Calculated properties

Crystal  Space group  Case  experiment  Functional  Remark  Result
ordered In0.25Ga0.25Al0.5Sb0.25As0.75  Cm  -  -  r²SCAN  -  volume 20.9 Å³/atom
Mg2Pd2Al  Immm  -  -  PET-OMAD-S (machine-learned potential)  -  volume 17.2 Å³/atom
BaYSe2F  P4/mmm  -2% biaxial strain in the (001) plane  -  PBEsol  -  computed E_g (direct) 1.678 eV
Ta6CN5  P-6m2  -  -  PBEsol  -  minimum optical phonon frequency ω_min at the Γ point (imaginary modes negative) 72.98 1/cm; ρ_ab (phonon-limited, 300 K) 16.11 μΩ-cm; ρ_c (phonon-limited, 300 K) 169.0 μΩ-cm; λ_ep 0.201; average distance an electron travels between collisions at room temperature 12.14 nm
EuGe2-type barium disilicide  -  +1.2% uniaxial strain along [0001]  -  HSE06  -  minimum optical phonon frequency ω_min at the Γ point (imaginary modes negative) 136.2 1/cm
LaH2Br  R-3m  at 4.5 GPa  -  r2SCAN+D3(BJ)-ATM  -  computed E_g (direct) 3.238 eV
lutetium niobate (LuNbO4)  P2/c  -  -  HSE06+BSE  doubtful  E_B of the lowest-lying direct exciton 0.921 eV; BSE refractive index at 589 nm 2.269
NaAgAl2S4  I-4  +2% biaxial strain in the (001) plane, other dimensions held  -  PBEsol+D3(BJ)  -  computed E_g (direct) 2.363 eV
Ta2Ni2Sn  Cmmm  on the lattice of Zr2Ni2Sn  -  r²SCAN  -  average distance from each atom to its closest neighbor 2.530 Å; mean distance between the tantalum site and the 6 closest atoms 2.652 Å
Hf2In2N  R-3m  on the lattice of Ti2In2N  -  PBEsol  without LO-TO splitting  highest-frequency Γ mode without LO–TO splitting 629 1/cm
ScZnNiIn  F-43m  -  -  r²SCAN  -  room-temperature resistivity 25.7 μΩ-cm
In2Al3GaP6  P1  -  -  PET-OMAD-S (machine-learned potential)  -  formation energy -0.41 eV per atom
Ba4SbCl5  Immm  -  -  evGW@r2SCAN  -  computed bandgap 3.11 eV
SrCu2In2  I4/mmm  -  -  PBEsol  -  ρ × λ parallel to the c axis 15.34 10⁻¹⁶ Ω m²
CaBiO3  R3  -  -  SevenNet-0 (machine-learned potential)  -  C44 40.13 GPa; isotropic Poisson ratio (VRH) 0.305; v_L (polycrystal) 4.528 km/s; speed of sound (shear waves, polycrystal) 2.398 km/s; Debye temperature derived from elastic moduli 320.6 K
CuAu-ordered copper aluminum diselenide  -  +1.6% uniaxial strain along [110]  unstrained CuAlSe2 (I-42d): band gap = 2.67 eV (direct)  sX-LDA  -  computed E_g (direct) 1.807 eV; E_strain 0.871 meV per atom; uniaxial tensile stress (negative in compression) 0.830 GPa